compound & system & method & remark & result \\
\hline
fragmentation of a C6 chain adsorbed on Rh(211) into 2 surface-bound CCC species & chain-C6: a chain of bare carbon atoms & optB88-vdW//rev-vdW-DF2 & the same calculation in rev-vdW-DF2 missed its lab check & intrinsic activation energy of the surface step, from the adsorbed reactant 1.37 eV \\
reaction CH3C(CH3)CHC(CH3)CH3* → Hdmpd* + H* on Ru(10-11) & Hdmpd: 2,4-dimethyl-1,3-pentadiene & rev-vdW-DF2 & this method missed its lab check & intrinsic activation energy of the surface step, from the adsorbed reactant 0.17 eV \\
the reaction Ru(C6H6)(chd)* → Ru(cyclo[CCHCHCHCHCH])(chd)* + H* on Ru/Si-terminated CsCl-type RuSi(110) & chd: 1,3-cyclohexadiene & rev-vdW-DF2 & this method missed its lab check; the barrier may be too low, as DFT didn't follow the whole path & intrinsic activation energy of the surface step, from the adsorbed reactant 0.48 eV; transition-state level on the energy profile, with the gas-phase reactant as zero -0.36 eV \\
the reaction CH2CHCC* → CHCHCC* + H* on Mo(110) & - & r²SCAN+rVV10//rev-vdW-DF2 & the same calculation in rev-vdW-DF2 missed its lab check & intrinsic activation energy of the surface step, from the adsorbed reactant 0.55 eV \\
Ir(cyclo-C(CHCH$_{3}$)CHCHCHCH)* → Ir* + cyclo-C(CHCH$_{3}$)CHCHCHCH* on Ir(211) & - & r²SCAN+rVV10//rev-vdW-DF2 & the same calculation in rev-vdW-DF2 missed its lab check; the saddle has no imaginary mode on a rigid slab & intrinsic activation energy of the surface step, from the adsorbed reactant 1.04 eV \\
loss of one Cl atom from adsorbed SiClOH to the surface, forming SiOH* and Cl*, on Si-terminated MoSi$_{2}$(112) in the tetragonal phase & - & RPBE//rev-vdW-DF2 & - & intrinsic activation energy of the surface step, from the adsorbed reactant 0.37 eV \\
reaction Al(CH3CH(CH2)CH3)2* → Al(CH3CH(CH2)CH3)* + CH3CH(CH2)CH3* on Al-terminated θ-CuAl2(001) & - & optB88-vdW//rev-vdW-DF2 & the same calculation in rev-vdW-DF2 missed its lab check & intrinsic activation energy of the surface step, from the adsorbed reactant 0.28 eV \\
SiHF* decomposition to SiF* + H* on the Si termination of C49-TiSi$_{2}$(021) in the a < c < b cell setting & - & rev-vdW-DF2 & this method missed its lab check & intrinsic activation energy of the surface step, from the adsorbed reactant 0.23 eV \\
the reaction Al(CH3)Br2* → Al(CH3)Br* + Br* on Al-terminated Al3Ta(110) & - & r²SCAN+rVV10//rev-vdW-DF2 & the same calculation in rev-vdW-DF2 missed its lab check & intrinsic activation energy of the surface step, from the adsorbed reactant 0.50 eV; transition-state level on the energy profile, with the gas-phase reactant as zero -1.72 eV \\
CHOH(ads) → HCO(ads) + H(ads) on NiSi(010) (Ni/Si termination, b < a < c) & - & rev-vdW-DF2 & this method missed its lab check & intrinsic activation energy of the surface step, from the adsorbed reactant 0.57 eV \\
splitting of an adsorbed C$_{2}$H$_{6}$ molecule into 2 CH$_{3}$ adspecies on Al/Ir-terminated IrAl(110) & - & RPBE//rev-vdW-DF2 & the reactant is unbound in this method, so this means little & intrinsic activation energy of the surface step, from the adsorbed reactant 3.17 eV \\
reaction Al(N(CH3)2)3* → Al(N(CH3)2)2* + N(CH3)2* on Al-terminated γ-TiAl(110) & - & RPBE//rev-vdW-DF2 & - & intrinsic activation energy of the surface step, from the adsorbed reactant 0.61 eV; transition-state level on the energy profile, with the gas-phase reactant as zero -0.42 eV \\
surface reaction CH$_{2}$CHC(O)CHCCHC_ads → CHCHC(O)CHCCHC_ads + H_ads on single-crystal Ni(111) & - & rev-vdW-DF2 & this method missed its lab check & intrinsic activation energy of the surface step, from the adsorbed reactant 0.92 eV \\
the reaction WO2F2* → WO2F* + F* on Si-terminated tetragonal WSi2(112) & - & optB88-vdW//rev-vdW-DF2 & the same calculation in rev-vdW-DF2 missed its lab check; the barrier may be too low, as DFT didn't follow the whole path & intrinsic activation energy of the surface step, from the adsorbed reactant 0.38 eV; transition-state level on the energy profile, with the gas-phase reactant as zero -2.68 eV \\